Simulation summary

Compound	Symmetry	System	Theory	Result
RbTaF6	Fm-3m, No. 225	-1% [001] uniaxial strain	r2SCAN meta-GGA	volume 26 Å³/atom
ferroelectric LiNbO3	-	+1.2% [0001] uniaxial strain	GGA-PBEsol	energy relative to the unstrained cell 0.923 meV/atom; uniaxial stress, positive in tension 2.356 GPa